First-principles data

Crystal & Symmetry & Case & Functional & Remark & Result \\
\hline
silicon & Fd-3m & decohesion at a (111) layer of interstitial hydrogen atoms, hydrogen sheet concentration 3.9/nm², equivalent to 1 in every 2 primitive planar cells, neutral supercell, to be split at an interlayer distance of 2.36 Å, H in the still intact crystal & DFT (r2SCAN) & estimated from the stress that remains & expansion normal to the sheet 0.37 Å \\
amorphous In-Ga-Zn-O (In:Ga:Zn = 1:1:4) & - & O atom (bonded to 1 Ga and 3 Zn at 1.90 to 2.10 Å), non-defective cell, melt-quench realization 6 & HSE06 on r²SCAN geometries & such values missed their lab check; a learned potential made the glass & quadrupole coupling C_Q of ¹⁷O -2.11 MHz \\
Si–Si oxidation by HO2⁻(aq) in silicon modeled as the SiF3-SiH(SiH3)2 cluster & - & stepwise oxidation mechanism, 3 additional explicit waters, etchant concentration 1 mol/L & ωB97M-V/C-PCM//B3LYP-D4 & this method missed its lab check & Gibbs energy of the reactant complex relative to the separated reactants (25 °C) 15.5 kJ/mol; Gibbs energy of the intermediate relative to the separated reactants (adduct, 25 °C) -66.4 kJ/mol; Gibbs energy of the second transition state relative to the separated reactants (Si-O forms, Si-Si breaks, O-O breaks and H transfer, 25 °C) -21.5 kJ/mol; Gibbs energy of the product complex relative to the separated reactants (25 °C) -593.8 kJ/mol \\
the reaction Si3H8* + Cl* → SiH3SiH2SiH2* + HCl* on Si-terminated NbSi2(10-12) precovered with 9.1 Cl per nm² & - & 1.53 nm² cell & r²SCAN+rVV10//rev-vdW-DF2 & the same calculation in rev-vdW-DF2 missed its lab check on clean surfaces' barriers; the layer has a lower arrangement that the search missed; the barrier may be too high, as the path starts above the reactants' lowest state; the surface itself rearranges; the search may have missed a lower arrangement of the layer; may include a further rebuilding of the surface; it binds differently on the clean surface & energy of the transition state less that on the clean surface, both relative to the gas 1.91 eV \\
α-cristobalite SiO2(101) with a single-silanol density of 4.9 nm⁻² & - & band of the O-H stretch of OH bonded to Hf (the 3rd highest in wavenumber of 3 such; one mode per cell) at the reacting site before the step Hf-O-H* + SiMe3(NMe2) → Hf-O-SiMe3* + HNMe2 (earlier: HfCl4 binds at O-H and loses Cl as HCl, then H2O replaces the grafted group's Cl with OH, releasing HCl (three times)), in-plane cell area of 1.6 nm² & r²SCAN+rVV10 & not checked against measurements & infrared intensity (per cell, field normal to the surface) 21 km/mol \\
parallel bilayer of MoSi2N4 sliding from AbBcBbA BcCaCcB to AbBcBbA CaAbAaC stacking & - & compressed along the stacking direction at 8 GPa, stacking written bottom first, anions in caps & HSE06-D3(BJ) on r²SCAN+rVV10 geometries & not checked against measurements & change in the electrostatic potential step (vacuum above minus below) -659.5 mV; switchable 2D polarization (half the magnitude of the change in the vertical dipole per area) 2.920 pC/m \\
titanium & P63/mmc & freestanding 0.46-nm-thick (0001)-oriented thin film, 2-atomic-layer-thick film & RPBE on rescaled r²SCAN geometries & not checked against measurements & excess energy over the bulk crystal (0 K) 0.791 eV/atom; excess energy per nominal surface area (0 K) 1.66 J/m² \\
tetragonal rutile tin dioxide & - & Cr replacing Sn (CrSn), charge 0, spin 1, about D2h symmetry, nucleus: Sn with 6 O at 2.05 to 2.08 Å, 3.16 Å from the atom with the most spin, mean of 2 alike & DD-PBE0 on HSE06 geometries & - & net spin on the atom (in its Voronoi cell) 0.007 electrons \\
a-Ga-Zn-O (cation ratio Ga:Zn = 1:1) & - & O atom (bonded to 3 Ga at 1.86 to 2.09 Å), non-defective cell, melt-quench realization 7 & DFT (r2SCAN) & such values missed their lab check; a learned potential made the glass; the sign means little, as η is near 1 & quadrupole coupling C_Q of ¹⁷O -4.01 MHz; field-gradient asymmetry η 0.90 \\
clean Nb(110) surface after uptake of 1.1 H atoms/nm² & - & removal of one surface atom as Nb(g), surface area of 0.92 nm² per cell & r²SCAN+rVV10 & not checked against measurements; an upper bound & removal energy (at the easiest site found, with any ligands taken from the surface) 8.32 eV \\
O interstitial near the m-ZrO2(001)/a-SiO2 interface & - & 3.6 Å into the monoclinic ZrO2 from interface 1, bonded to 1 O + 3 Zr at charge +2, bonded to 3 Zr at charge -2 & DFT (r2SCAN) & one site in one model; a metastable level in HSE06; its depth differs with its charge; the same calculation in HSE06 missed its lab check & transition level above valence band of monoclinic ZrO2 (+2/+1) 0.97 eV \\
the gas-phase dissociative ionization e⁻ + GaMe(NHtBu) → Ga(NHtBu)⁺ + CH3 + 2 e⁻ & - & - & CCSD(T)//ωB97X-D3(BJ) & not checked against measurements & thermochemical threshold energy at 0 K 8.88 eV \\
O vacancy in amorphous In–Zn–O with a cation ratio In:Zn of 5:1 & - & mean over 4 sampled sites, local environment of O: 3 In + 1 Zn & hybrid DFT (HSE06) & a learned potential made the glass; not checked against measurements & lowest single-hop barrier (charge +2, the vacancy moves) 0.67 eV \\
cyclo[CH2CHCHCHCHCHCHCH] adsorbed on Rh(100) & - & - & rev-vdW-DF2 & this method missed its lab check & formation energy (against CH4(g) and H2(g)) 5.76 eV \\
the aqueous cleavage of the Si-O bond of Si(OH)2F-OSi(OH)3 (a cluster model of SiO2) by F⁻ & - & 2 further explicit waters, etchant at 1 mol/L, associative path & LC-ωPBE-D3(BJ)/SMD//B3LYP-D4 & this method missed its lab check; the change with temperature is unreliable & log10 of the Eyring rate per bond in s⁻¹ (80 °C, 1 mol/L of etchant) 3.3 \\
zinc-blende boron phosphide & F-43m & H replacing P (HP), defect charge -1, spin moment 1 μ_B, off-site H configuration, n_def = 1×10²⁰ cm⁻³, scattering by free carriers excluded & HSE06 (partly with r²SCAN force constants) + T-matrix and Boltzmann transport & the same calculation in r2SCAN missed its lab check on dopants that give free carriers; leaves out scattering by the defect's spin or reorientation; from a small supercell, whose images affect the defect strongly & reduction of the lattice thermal conductivity at 300 K 69 %; added thermal resistivity at 300 K 4.2 m K/kW \\
Si0.5Ge0.5(100)-(2×1):H with one H per dimer atom & - & surface Si atom (bonded to H, Si and Ge, and to C of the adsorbate; 0.1 Å above the adsorbate-free surface's top heavy atom) beside reacted ZnMe2 (split into CH3Zn (on Ge) and CH3 (on Si)), adsorbate coverage of 0.82 per nm² & r²SCAN+rVV10 & one random arrangement of the alloy; other products may be lower & bond length Si-H 1.49 Å; bond length Si-Si 2.36 Å; bond length Si-Ge 2.39 Å; bond length Si-C (to the adsorbate) 1.88 Å \\
a-In-Zn-O (cation ratio In:Zn = 1:5) & - & O atom (bonded to 4 Zn; 3.81 Å from the defect) at interstitial H (charge +1; as a hydroxyl; nearest metals Zn at 2.4 Å, Zn at 2.5 Å, Zn at 2.5 Å, Zn at 2.6 Å and In at 2.7 Å) & LAK on r²SCAN geometries & such values missed their lab check; a learned potential made the glass & quadrupole coupling C_Q of ¹⁷O 2.67 MHz \\
RuAl (CsCl-type), defect-free bulk & - & 0 K tensile loading normal to (111), laterally clamped and unsheared, slip excluded by the minimal cell, tension-positive convention & DFT-PBEsol & - & normal stress (at 18% strain) 31.5 GPa; normal stress (at 21% strain) 32.4 GPa; normal stress (at 24% strain) 32.5 GPa; normal stress (at 27% strain) 32.7 GPa; normal stress (at 30% strain) 32.8 GPa; normal stress (at 33% strain) 32.9 GPa \\
single H substituting for one O in amorphous In–Nb oxide of composition In:Nb = 5:1 & - & electron chemical potential at the CBM, 6 sampled sites that can bind excess electrons & DFT (r2SCAN) & a learned potential made the glass; not checked against measurements; single trapped electrons weren't searched, and may be lower in hybrids & share of sites whose stable charge is +1 100 % \\
gaseous AsH2(NiPr2) & - & name: (diisopropylamino)arsine & ωB97M-V//ωB97X-D3(BJ) & not checked against measurements & vertical ionization energy 7.88 eV \\
beta-gallium oxide & - & complex of a Ga vacancy defect and In replacing Ga (VGa–InGa), charge -1, spin 1, on the Ga site with 4 O at a mean 1.84 Å and the Ga site with 6 O at a mean 2.00 Å, about Cs symmetry, nucleus: O with 2 Ga at 1.98 Å, with the most spin & hybrid DFT (HSE06) & - & isotropic ¹⁷O hyperfine coupling a -24.0 MHz; axial ¹⁷O hyperfine coupling b (A∥ = a + 2b) -67.7 MHz; quadrupole coupling eQVzz/h of ¹⁷O -14.6 MHz; field-gradient asymmetry η 0.29; net spin on the atom (in its Voronoi cell) 0.933 electrons; net s spin on the atom (in its PAW sphere) 0.013 electrons \\
amorphous In-Ga-Zn-O (In:Ga:Zn = 2:1:1) & - & O atom (bonded to 2 In, 1 Ga and 1 Zn; 2.78 Å from the defect) at an O vacancy with one H 3.7 Å away (charge -1; as H on metal; the missing O was bonded to 1 In, 1 Ga and 1 Zn; the metals nearest to the vacant site are In at 2.2 Å, In at 2.6 Å, Ga at 3.3 Å, Zn at 3.6 Å and Ga at 3.8 Å) & DFT (r2SCAN) & such values missed their lab check; a learned potential made the glass; it may ionize in a larger cell; metals trap two of the electrons, and in HSE06 such forms are almost never as stable as charge +1; includes a lasting rearrangement of the glass & quadrupole coupling C_Q of ¹⁷O 3.36 MHz; field-gradient asymmetry η 0.54 \\
N,F-codoped polar orthorhombic Hf0.5Zr0.5O2 (Pca2_1) with N on 3.12% and F on 3.12% of the anion sites & - & relaxed lattice parameters and positions (zero stress), one Hf16Zr16O60N2F2 SQS, no configurational averaging & DFT (LDA) & - & mean static permittivity (at fixed strain) 22.4; static permittivity along the long axis a (at fixed strain) 20.0; static permittivity along b (at fixed strain) 23.9; static permittivity along the polar axis c (at fixed strain) 23.3 \\